CrVO4-type indium orthovanadate was studied in r2SCAN, where its density equals 4.69 g/cm³, its energy above competing phases equals -44 meV/atom and its cohesive energy equals 5.33 eV/atom. In experiments on InVO4 (phase not stated), the density is 4.61 g/cm³ (crystalline phase).
Gd₂PdN₂ (No. 139) was studied in r2SCAN, where its net magnetic moment equals 2.8 μB per atom.